Computed values

Formula	Space group	System	Theory	Remark	Result	expt.
zabuyelite (Li2CO3)	C2/c, #15	(001) plane strained biaxially by +2.4%, remaining dimensions unchanged	DFT-PBEsol	-	average nearest-neighbor distance 1.512 angstrom; distance from oxygen to the closest atom in its first coordination shell 1.286 angstrom; longest O–neighbour distance in the first coordination sphere 1.306 angstrom	-
LiCuF2	P4/mmm, #123	-	SevenNet-l3i5 (machine-learned potential)	doubtful: it relaxed to a cell whose proportions differ from the given one's by over 8%	average volume per atom 10.8 Å^3/atom	-
BaMg2Pb2	P4/nmm, #129	(001)-plane biaxial strain: -0.75%	DFT-PBEsol	-	cell length a 4.898 angstrom; unit-cell edge length c 12.29 angstrom; mass per unit volume 6.762 g cm⁻³; average nearest-neighbor distance 3.057 angstrom; distance from barium to the closest atom in its first coordination shell 3.732 angstrom; longest Ba–neighbour distance in the first coordination sphere 3.944 angstrom	unstrained BaMg2Pb2 (CaBe2Ge2 type, P4/nmm): a = 5, c = 12.11 Å (X-ray diffraction), density 6.5 g/cm³ (measured density)
ScY2AlN4	Cmmm	-	DFT-r2SCAN	-	calculated smallest direct gap 0.831 eV	-
CaMn3Pt4O12	Immm, #71	-	PBE+U	-	formation energy -1.47 eV/atom	-
RbLiMgF4	P4/mmm	at 2 GPa	DFT-r2SCAN	doubtful	harmonic mean of the directional hole effective masses 3.699 m0	-
PtNiAl2	P4/mmm, #123	-	optB88-vdW	-	average volume per atom 13.4 Å^3/atom	-
SiSn	Pmma, #51	(001)-plane biaxial strain: +1.5%	PET-MAD-S 1.6 (machine-learned potential)	-	average volume per atom 27.5 Å^3/atom	-
HfTiO4	I-4m2, #119	[001] axis strained uniaxially by +3%	RPBE	-	elastic strain energy 4.268 meV atom⁻¹; uniaxial stress σ (positive in tension) 3.533 GPa	-
La3Ta2N3O4	I-4m2, #119	-	DFT-r2SCAN	-	mass per unit volume 8.660 g cm⁻³; average nearest-neighbor distance 2.174 angstrom; cell length a 4.043 angstrom; unit-cell edge length c 20.75 angstrom; ⟨d_NN⟩ (Ta site, 5-fold coordination) 2.019 angstrom	-
Hf3SiO8	C2/m, #12	-	SevenNet-0 (machine-learned potential)	-	average volume per atom 11.5 Å^3/atom	-
TiCrO3	R-3	-	DFT-PBE	-	density of electronic states g(E) within roughly 0.2 eV on either side of the Fermi level 0.315 states/eV per atom; spin polarization near E_F -30.56 %; largest local spin magnetic moment μ_spin 2.273 μ_B	-